crystal	space group	system	measured	theory	computed largest gap near E_F [eV]	computed HOMO-LUMO energy gap ΔE_HL [eV]
CuAu-ordered CuInS₂	No. 115	-	CuInS2 (chalcopyrite, I-42d): band gap = 1.53 eV (300 K)	N12	0.303	0.303
BaN₆	No. 11	La_Ba, 1 out of 4	-	DFT-HSE06	4.407	0.000